DFT results

Within DFT (PBEsol), MnPt7 in Cmmm is found to have a ΔHf of -0.16 eV per atom. Within OFR2, Hf3Sn in Pm-3m is found to have a ΔHf of -0.27 eV per atom. Within PET-MAD-S 1.6 (machine-learned potential), BaCl6Si in Fm-3m is found to have a ΔHf of -1.70 eV per atom. BiInPd3Sn in R3 was studied in DFT (LDA) (remark: doubtful: it includes the strain energy of another functional's geometry), where its ΔHf equals -0.31 eV per atom. Cd5Zn2Te7 in R3m was studied in DFT (LDA) (remark: doubtful: it includes the strain energy of another functional's geometry), where its ΔHf equals -0.33 eV per atom. GdMnSn2Ti in I-4m2 was studied in MACE-MPA-0 (machine-learned potential) (remark: not the ground state), where its ΔHf equals -0.33 eV per atom. Within DFT (r2SCAN), CoPtSi2Sr2 in P-4m2 is found to have a ΔHf of -0.62 eV per atom. CoMnSnZr in F-43m was studied in hybrid DFT (HSE06), where its ΔHf equals 0.15 eV per atom. Within DFT (PBEsol), AlCuMgSe3 in Cm is found to have a ΔHf of -0.78 eV per atom. O6PbTeW in P3 was studied in DFT (r2SCAN), where its ΔHf equals -1.72 eV per atom. MnRh2In4 in P4/mmm was studied in MACE-MPA-0 (machine-learned potential), where its ΔHf equals -0.24 eV per atom. Within PET-OMat-S (machine-learned potential), Cu2InSn in Amm2 is found to have a ΔHf of 0.02 eV per atom. Hf2S3Te in C2/m was studied in DFT (LDA) (remark: doubtful: it includes the strain energy of another functional's geometry), where its ΔHf equals -1.46 eV per atom. Within DFT (PBEsol), Al3Co2Cu2 in I4mm is found to have a ΔHf of -0.34 eV per atom. Within DFT (LDA), MgZnC in P4222 (remark: doubtful: it includes the strain energy of another functional's geometry) is found to have a ΔHf of 0.43 eV per atom. Within SOGGA, Ni2Cu2InBi in P-6m2 is found to have a ΔHf of 0.07 eV per atom. Within DFT (r2SCAN), Co5Fe4 in I4/mmm is found to have a ΔHf of -0.16 eV per atom. AgAl6RhW4 in P-3m1 was studied in DFT (r2SCAN), where its ΔHf equals -0.16 eV per atom. Within MS1, CeNiAlSi3 in Cmcm (remark: doubtful: it includes the strain energy of another functional's geometry) is found to have a ΔHf of -0.37 eV per atom. FeCo4Pd in P3m1 was studied in DFT (r2SCAN), where its ΔHf equals 0.05 eV per atom. Sc2GeSe4 in P1 (P1 order with 61% unlike pairs) was studied in PET-OMat-S (machine-learned potential), where its ΔHf equals -1.23 eV per atom. A freestanding sheet of Hf2SSe3 was studied in DFT (PBEsol), where its ΔHf equals -1.38 eV per atom. Within rev-vdW-DF2, ClMg2N in P-6m2 is found to have a ΔHf of -0.58 eV per atom. Within DFT (PBEsol), Co3FeY2 in R-3m is found to have a ΔHf of -0.18 eV per atom.